DFT results

* amorphous HfO2/amorphous In3GaZn2O8 heterostructure, In atom (bonded to 5 O at 2.00 to 2.28 Å; 3.6 Å from the defect's centre; 2.9 Å into the amorphous In3GaZn2O8 from the interface) at N on O's site with added H (charge +5; spin moment 1 μB; 1.8 Å into the amorphous In3GaZn2O8 from the interface) in a stack: HSE06 (remark: one small model of the interface; includes a wider rearrangement of the stack; atoms move off their sites) intrinsic-atomic-orbital (IAO) charge of In (ground state) 1.16 e